{"formula": "rhombohedral Al1 Ga1 O3", "sg": "R3m, #160", "case": "neutral gallium vacancy (6-fold site), 40-atom cell", "xc": "DFT (PBEsol)", "total spin moment ms of the cell [μ_B]": 2.999, "highest spin magnetic moment among all atomic sites [μ_B]": 0.393}
{"formula": "KI", "sg": "Pm-3m", "case": "Te substituting for I, 1 in 16", "xc": "LAK", "total spin moment ms of the cell [μ_B]": 1, "highest spin magnetic moment among all atomic sites [μ_B]": 0.396}
{"formula": "trigonal Al1 In1 Sb2", "sg": "P3m1, #156", "case": "neutral indium vacancy (site 1 of 3), 36-atom cell", "xc": "DFT (PBEsol)", "remark": "doubtful: the moment doesn't fit the electron count, so bands are partly filled on this k-mesh", "total spin moment ms of the cell [μ_B]": 0.529, "highest spin magnetic moment among all atomic sites [μ_B]": 0.035}
{"formula": "tetragonal Bi2 Br1 La1 O4", "sg": "P4/mmm, #123", "case": "tin substituting for bismuth, 12.5% Sn", "xc": "DFT (PBE)", "remark": "doubtful", "total spin moment ms of the cell [μ_B]": 0.999}
{"formula": "orthorhombic Hf1 O4 Zr1", "sg": "Pban, #50", "case": "tantalum substituting for zirconium, 1 in 4", "xc": "DFT (PBE)", "total spin moment ms of the cell [μ_B]": 0.970, "highest spin magnetic moment among all atomic sites [μ_B]": 0.683}
{"formula": "SnSi3", "sg": "R3m", "case": "P substituting for Si (next to 4 Si), 1 in 21", "xc": "SCAN", "remark": "doubtful: the moment doesn't fit the electron count, so bands are partly filled on this k-mesh", "total spin moment ms of the cell [μ_B]": 0.555, "highest spin magnetic moment among all atomic sites [μ_B]": 0.023}
{"formula": "zinc-blende BSb", "case": "neutral antimony vacancy, 32-atom cell", "xc": "DFT (PBE)", "total spin moment ms of the cell [μ_B]": 0.999, "highest spin magnetic moment among all atomic sites [μ_B]": 0.108}
{"formula": "hexagonal Ga2 S1 Se1", "sg": "P6_3mc, #186", "case": "neutral selenium antisite on the gallium site (next to 1 Ga and 3 Se), under -1.5% of biaxial strain in the (0001) plane, 32-atom cell", "xc": "DFT (r2SCAN)", "remark": "doubtful", "total spin moment ms of the cell [μ_B]": 0.045, "highest spin magnetic moment among all atomic sites [μ_B]": 0.006}
{"formula": "monoclinic N2 O1 Si1 Ti1", "sg": "Cc, #9", "case": "neutral titanium vacancy, 40-atom cell", "xc": "DFT (r2SCAN)", "remark": "doubtful", "total spin moment ms of the cell [μ_B]": 4}
{"formula": "orthorhombic Al1 Li4 O6 Ta1", "sg": "Amm2, #38", "case": "neutral aluminum antisite on the lithium site (5-fold site), 36-atom cell", "xc": "DFT (PBEsol)", "remark": "doubtful: the moment doesn't fit the electron count, so bands are partly filled on this k-mesh", "total spin moment ms of the cell [μ_B]": 1.007, "highest spin magnetic moment among all atomic sites [μ_B]": 0.526}
{"formula": "orthorhombic Cd1 Hg3 Mg1 S5", "sg": "Imm2, #44", "case": "silver substituting for mercury (site 3 of 3), 16.7% Ag", "xc": "hybrid DFT (HSE06)", "remark": "doubtful", "total spin moment ms of the cell [μ_B]": 0.000, "highest spin magnetic moment among all atomic sites [μ_B]": 0.000}
{"formula": "SiS2-type BeBr2", "case": "neutral bromine vacancy, 30-atom cell", "xc": "DFT (r2SCAN)", "total spin moment ms of the cell [μ_B]": 1, "highest spin magnetic moment among all atomic sites [μ_B]": 0.143}
{"formula": "trigonal Hf2 O6 Th1", "sg": "P-31m, #162", "case": "nitrogen substituting for oxygen, 2.78% N", "xc": "DFT (r2SCAN)", "total spin moment ms of the cell [μ_B]": 1, "highest spin magnetic moment among all atomic sites [μ_B]": 0.657}
{"formula": "tetragonal N8 Si1 Ti5", "sg": "I-4, #82", "case": "neutral hydrogen in an interstitial position, 28-atom cell", "xc": "LAK", "remark": "doubtful", "total spin moment ms of the cell [μ_B]": 0.432, "highest spin magnetic moment among all atomic sites [μ_B]": 0.072}
{"formula": "tetragonal Ca1 O1", "sg": "I4/mmm, #139", "case": "neutral lithium in an interstitial position, under +3% of biaxial strain in the (001) plane, 32-atom cell", "xc": "DFT (r2SCAN)", "remark": "doubtful", "total spin moment ms of the cell [μ_B]": 0.000, "highest spin magnetic moment among all atomic sites [μ_B]": 0.000}
{"formula": "sillimanite (Al2SiO5)", "case": "neutral aluminum vacancy (4-fold site), 32-atom cell", "xc": "revPBE", "total spin moment ms of the cell [μ_B]": 3, "highest spin magnetic moment among all atomic sites [μ_B]": 0.787}